Computed values

- ErPuI6 (R-3): HSE06 (remark: 4f levels left out) calculated minimum direct band gap 2.56 eV
- LaAuO3 (Pbcm): GW (G₀W₀@r2SCAN) calculated minimum direct band gap 3.69 eV, VBM quasiparticle weight Z 0.75, QP renormalization factor Z_CBM 0.77, calculated band-gap energy (incl. SOC) 3.64 eV, calculated minimum direct band gap with spin-orbit coupling 3.64 eV